Calculated properties

We ran DFT-r2SCAN on Li2Eu5O8 (space group C2/m) and found that its calculated whole band gap of the insulating spin is 3.89 eV.
We ran DFT-r2SCAN on Na4HgPu3S8 (space group R-3m) and found that its calculated whole band gap of the insulating spin is 1.47 eV.